Simulation summary

Calculations on the reaction O-H* + MoCl5 → O-MoCl4* + HCl at a full inhibitor layer of CF3COOH (bound by CF3COOH + OH* → C2O2F3* + H2O; 3.6 per nm²) on a-Al2O3 (7.2 OH/nm²) (supercell area 1.11 nm², p_gas = 10 Pa) with transition-state theory on rev-vdW-DF2//r²SCAN+rVV10 (remark: not checked against measurements; one patch of a glass that a learned potential made; the slab has a lower form; with estimated vibrations) yield a log10(r_net / s⁻¹) per site at 250 °C, competing reactions neglected of -17.7, a log10(r_net / s⁻¹) per site at 400 °C, competing reactions neglected of -14.3 and a log10(r_net / s⁻¹) per site at 550 °C, competing reactions neglected of -12.1. Calculations on the reaction OH* + H2 → H* + H2O on amorphous MoO3 with 4.1 OH/nm² (model of the native oxide on Mo) (1.46 nm² supercell) with r²SCAN+rVV10 (remark: not checked against measurements; one patch of a glass that a learned potential made) yield an energy change of reaction from isolated reactants to adsorbed products of 1.03 eV. Calculations on (1-ethyl-1,4-cyclohexadiene)(ethylbenzene)ruthenium adsorbed on a full inhibitor layer of (dimethylamino)trimethylsilane (bound by SiMe3(NMe2) + H* → SiC3H9* + C2H7N; 2.8 per nm²), less one molecule per cell, on a-SiO2 (4.1 OH/nm²) (supercell area 1.45 nm², p_gas = 10 Pa) with transition-state theory on rev-vdW-DF2//r²SCAN+rVV10 (remark: not checked against measurements; one patch of a glass that a learned potential made; the slab has a lower form; with estimated vibrations) yield a log10 of the equilibrium fractional coverage by the intact molecule at 250 °C, ignoring reactions of -8.6. With DFT (PBEsol), we obtain for a (001) superlattice of rutile TiO2 and ZrO2 (1 and 1 cation planes in turn, stress-free, space group Cmc21) (remark: not checked against measurements) an ω_min of the optical phonons at Γ (24-atom cell, nonanalytic term excluded) of 61 1/cm and a max. optical phonon freq. at Γ (24-atom cell, no NAC) of 800 1/cm. With B2GP-PLYP-D3(BJ)//ωB97X-D3(BJ), we obtain for the gas-phase dissociative electron attachment e⁻ + SnMe3(vinyl) → SnMe3 + C2H3⁻ (remark: not checked against measurements) a reaction threshold energy from thermochemistry at 0 K of 2.72 eV. Calculations on one Ar atom in amorphous Si3N4 (at one cell's lowest site, centred 2.36 Å from the nearest atom of the undisturbed glass, closest contact Ar to N 2.57 Å, at rest) with r²SCAN+rVV10 (remark: a learned potential made the glass) yield a QTAIM charge of Ar of -0.04 e, a greatest distance moved by any atom of the glass of 0.21 Å and a strain energy stored in the glass of 0.30 eV. With r²SCAN+rVV10, we obtain for the reaction [C6H5N]H* + Ru(EtCp)2 → [C6H5N]Ru(EtCp)* + EtCpH (Ru(EtCp)2 = bis(ethylcyclopentadienyl)ruthenium) at a full inhibitor layer of aniline (bound by aniline + OH* → C6H6N* + H2O; 4.2 per nm²), less one molecule per cell, on a-HfO2 (6.7 OH/nm²) (1.19 nm² supercell) (remark: one patch of a glass that a learned potential made) a Bader charge of the reacting N atom at the transition state of -1.29 e, a Bader charge of the reacting H atom at the transition state of 0.30 e, a Bader charge of the reacting Ru atom at the transition state of 0.77 e and a Bader charge of the reacting C atom at the transition state of -0.16 e. Calculations on CO on the hydroxylated (001) facet of anatase-phase TiO2 carrying 4.7 terminal OH groups per nm² (molecularly adsorbed at 0.78 per nm²) with r²SCAN+rVV10 (remark: the real surface's reconstruction is left out) yield a surface preparation energy (distortion to the adsorption geometry) of 0.01 eV, an energy cost of distorting the adsorbate from its free geometry to its adsorbed geometry of 0.00 eV, an interaction energy of the strained adsorbate and surface in the distortion/interaction analysis of -0.27 eV, a nonlocal dispersion contribution to the adsorption energy of -0.08 eV, an adsorption ΔZPE of 0.03 eV and a maximum adsorbate vibrational wavenumber (harmonic approximation) of 2221 1/cm. Calculations on a Pt_{Al} center in GaAl7N8 (Cm) (alloy with ordered site occupancy, 2a crystallographic site with 4 adjacent nitrogen atoms, 1.90 Å away on average) with DD-RSH-CAM yield an emission linewidth at room temperature for hole capture by the -1 charge state of 0.56 eV. Calculations on atomic N on the Si-terminated C54-TiSi2(111) surface (axes a < b < c, 1.5 N atoms/nm², most stable site) with rev-vdW-DF2 (remark: the clean surface is partly reconstructed) yield a z(N) − z(top atoms of clean surface) of 0.00 Å, a nearest-neighbor N–Si distance of 1.76 Å, a nearest-neighbor N–Ti distance of 2.10 Å and a Bader effective charge of N of -2.02 e. With LDA on r²SCAN+rVV10 geometries, we obtain for a free-standing (112) film of 8 cation layers cut from tetragonal (P42/nmc) ZrO2 (indexed on a 3.6 × 3.6 × 5.2 Å cell, with 1 NH3 taken up on each face per 37 Å² cell) (remark: not checked against measurements) an energy of the parent bulk crystal relative to the bulk monoclinic (P21/c) phase of 54.7 meV per cation. Calculations on the Σ13 (510)[001] symmetric tilt grain boundary in CsCl-type NiAl with r2SCAN meta-GGA yield a nearest-neighbor Al-Al distance (shortest) of 2.54 Å, a shortest aluminum-nickel distance of 2.40 Å and a nearest-neighbor Ni-Ni distance (shortest) of 2.38 Å. With RPBE, we obtain for substitutional Cu on W sites at the (112)[1-10] symmetric tilt grain boundary of C11b-WSi2 (1 solute atom per 0.82 nm²) (remark: not checked against measurements) a Rice-Wang change in work of separation per solute atom, solute left in its as-cleaved position (negative if embrittling) of -1.92 eV. With rev-vdW-DF2, we obtain for AlI3 (P21/c) (remark: on a k-mesh that can miss the band edges) a calculated bandgap energy of 2.97 eV. With DFT (PBEsol), we obtain for a single Ni adatom on clean GaN(10-10) (remark: the same calculation in r2SCAN+rVV10 missed its lab check on metal adatoms; functionals disagree on its spin) an atomic adsorption energy with respect to the isolated atom (negative means binding) of -3.270 eV. With CCSD(T)//ωB97X-D3(BJ), we obtain for NH2⁻ formation via Te atom loss upon electron attachment to gas-phase Te(NH2) (remark: not checked against measurements) a reaction threshold energy from thermochemistry at 0 K of 1.44 eV.